{"formula": "manganese rhodium antimonide (Mn3Rh4Sb)", "sg": "I4/mmm, No. 139", "xc": "r2SCAN meta-GGA", "unscreened plasma energy of free electrons [eV]": 3.44, "least unscreened plasma energy over polarisations [eV]": 3.30, "lowest plasmon [eV]": 18.16, "sunlight absorbed by an opaque piece [%]": 47, "daylight through a 10 nm film [%]": 25, "width of hyperbolic range [eV]": 0.00}
{"formula": "Ca1 Cu1 Ge2 Si1 Sr1", "sg": "Fmmm, No. 69", "xc": "r2SCAN meta-GGA", "field gradient Vzz (Sr) [×10²¹ V/m²]": 0.62, "field gradient's asymmetry (Sr)": 0.81, "quadrupole coupling size (Sr) [MHz]": 4.56, "highest NQR line (Sr) [MHz]": 0.718, "field gradient Vzz (Ca) [×10²¹ V/m²]": 0.22, "field gradient's asymmetry (Ca)": 0.32}
{"formula": "C12H12I2N2Zn", "sg": "C2/c", "xc": "r2SCAN+rVV10 shifted to the HSE06 gap", "onset of direct absorption at 1 per μm [eV]": 3.35, "calculated onset above band gap [eV]": 0.04, "onset of direct absorption at 10 per μm [eV]": 4.04, "direct absorption at 589 nm [per μm]": 0.00, "efficiency of an ideal solar cell 0.5 μm thick by direct absorption [%]": 1.9}
{"formula": "cesium rubidium thallium bromide (CsRbTl2Br8)", "sg": "I-4, No. 82", "xc": "r2SCAN+rVV10", "quadrupole coupling size (Rb) [MHz]": 1.41, "highest NQR line (Rb) [MHz]": 0.705}
{"formula": "Ta-Ru-In compound Ta2Ru3In", "sg": "P4/mmm, No. 123", "xc": "r2SCAN meta-GGA", "permittivity at 633 nm (ε1)": 17, "permittivity at 633 nm (ε2)": 23}
{"formula": "MgTa2O6", "sg": "P42/mnm", "xc": "r2SCAN meta-GGA", "elastic constant (C11) [GPa]": 262, "elastic constant (C12) [GPa]": 166, "elastic constant (C13) [GPa]": 124, "elastic constant (C33) [GPa]": 416, "elastic constant (C44) [GPa]": 94.3, "elastic constant (C66) [GPa]": 197}
{"formula": "As2 Ba4 Te1", "sg": "I41/amd, No. 141", "xc": "r2SCAN+rVV10 shifted to the HSE06 gap", "refractive index at 589 nm (across c)": 3.05, "refractive index at 589 nm (along c)": 3.64}
{"formula": "Y-In-Ga compound YIn2Ga", "sg": "P4/mmm, No. 123", "xc": "r2SCAN meta-GGA", "electrons per atom (filled shells, Ga 4s)": 1.2, "band centre from the Fermi level (filled shells, Ga 4s) [eV]": -5.84, "electrons per atom (filled shells, Ga 4p)": 2.0, "band centre from the Fermi level (filled shells, Ga 4p) [eV]": -2.85}
{"formula": "Ta-Ru-Rh-In compound TaRuRhIn", "sg": "F-43m, No. 216", "xc": "r2SCAN meta-GGA", "electrons per atom (filled shells, Ta 5d)": 3.7, "band centre from the Fermi level (filled shells, Ta 5d) [eV]": -3.62, "electrons per atom (filled shells, Ru 4d)": 7.4, "band centre from the Fermi level (filled shells, Ru 4d) [eV]": -2.96, "electrons per atom (filled shells, Rh 4d)": 8.3, "band centre from the Fermi level (filled shells, Rh 4d) [eV]": -3.56}
{"formula": "Sr-Mg-Ag compound Sr2Mg5Ag5", "sg": "Pmmm, No. 47", "xc": "r2SCAN meta-GGA", "nearest neighbours (Mg–Ag) [Å]": 2.85, "nearest neighbours (Ag–Ag) [Å]": 2.86, "nearest neighbours (Sr–Ag) [Å]": 3.37}
{"formula": "V-Fe-Ru compound VFe2Ru", "sg": "F-43m, No. 216", "xc": "r2SCAN meta-GGA", "interband ε2 (0.5 eV)": 107, "interband ε2 (0.75 eV)": 59, "interband ε2 (1 eV)": 48, "interband ε2 (1.25 eV)": 38, "interband ε2 (1.5 eV)": 39, "interband ε2 (2 eV)": 27}
{"formula": "potassium yttrium copper bromide (KYCuBr6)", "sg": "C2, No. 5", "xc": "r2SCAN+rVV10", "energy of formation [eV/atom]": -1.50}